| Compound | Symmetry | Case | Functional | Remark | Work function φ [eV] |
|---|---|---|---|---|---|
| tetragonal Mg$_2$LaInSi(100) surface | I4mm | d$_{slab}$ = 4.4 Å | AM05 | - | 2.58 |
| orthorhombic Y$_2$Pt(001) surface | Pnma | d$_{slab}$ = 17.4 Å | WC | - | 2.12 |
| RhPt3 | I4/mmm | (100) surface, 9.7 Å film | PBEsol | - | 5.65 |
| tetragonal CoPtCu(110) surface | P4mm | d$_{slab}$ = 5.7 Å | PBEsol | - | 5.23 |
| LaCo$_2$Zn$_5$ | - | film, in (010) orientation,, ≈7-Å-thick layer with the outermost Zn substituted by Ga, indices in the ordered crystal's lattice basis | WC | - | 4.03 |
| rhombohedral MoGeO$_2$(11-20) surface | R-3m | d$_{slab}$ = 8.4 Å | HSE06 | - | 3.60 |
| L21 Zr$_2$TiAl(110) surface | - | d$_{slab}$ = 9.5 Å | PBEsol | - | 3.69 |
| MgLa2Al | Fm-3m | (110) surface, 8.1 Å film | r²SCAN+SOC | - | 3.31 |
| tetragonal Y$_2$PdGa(110) surface | P4/mmm | d$_{slab}$ = 4.9 Å | r2SCAN | - | 3.39 |
| orthorhombic In$_4$GeS$_3$(001) surface | Pmmn | d$_{slab}$ = 8.5 Å | optPBE-vdW | - | 4.52 |
| Ti5Se4 | I4/m | (110) surface, 20.3 Å film | HSE06 | - | 3.57 |
| gallium monoselenide (GaSe) | - | Ga$_\text{Se}^{0}$ center in a sheet, simulation box of 36 atoms | PBEsol | doubtful | 4.82 |
| tetragonal NbNiAl$_2$(110) surface | P4/mmm | d$_{slab}$ = 4.0 Å | BLYP | - | 3.95 |
| tetragonal IrRhNi$_2$Al$_4$(110) surface | P4/mmm | d$_{slab}$ = 8.3 Å | LDA | - | 4.91 |
| monoclinic AuCoS$_2$(010) surface | P2/c | d$_{slab}$ = 9.9 Å | r²SCAN+rVV10 | - | 5.12 |
| potassium hexafluoroiridate(V) (KIrF$_6$) | - | film, in (11-20) orientation,, ≈8-Å-thick layer with the outermost F substituted by Cl, indices in the ordered crystal's lattice basis | PBEsol | - | 6.68 |